First-principles data

crystal; space group; theory; DOS at the Fermi level [per eV per atom]
La2IrAu; P21/m; r2SCAN; 0.69
Ti3Ru4Zn; P4/mmm; r2SCAN; 0.47
Hf2Sn; Pnma; r2SCAN; 0.65
Zr5Al2C3; R-3m; r2SCAN; 0.26
Lu2Ni3Si5; Ibam; r2SCAN; 0.24
Fe7Co; Immm; r2SCAN; 0.58
Ta6NbMo5; Cmmm; r2SCAN; 0.84
FePt2; Cmcm; r2SCAN; 0.53
V6Mo5Rh; Immm; r2SCAN; 0.54
Ba5In2Sb; I4/mcm; r2SCAN; 0.54
BaSrAu; P3m1; r2SCAN+rVV10; 1.06
CrFe6Ge; P4/mmm; r2SCAN; 0.91
SrZn3Sn3; R-3m; r2SCAN; 0.35
BaIrGa3; Pm-3m; r2SCAN; 0.27
La6TeSe3S2; C2/m; r2SCAN+rVV10; 0.58
Ba3Zn2Sn2; C2/m; r2SCAN; 0.50